{"formula": "amorphous InGaZnO4 of low density (5.53 g/cm³)", "case": "Ga atom (bonded to 5 O; 3.28 Å from the defect) at an O vacancy holding one H (charge +1; as H on metal; the missing O was bonded to 3 In and 1 Ga; nearest metals Ga at 1.9 Å, In at 2.5 Å, In at 2.5 Å, In at 2.6 Å and Ga at 3.3 Å)", "xc": "HSE06 on r2SCAN geometries", "remark": "such values missed their lab check; a learned potential made the glass", "⁷¹Ga quadrupolar coupling constant C_Q [MHz]": 12.1}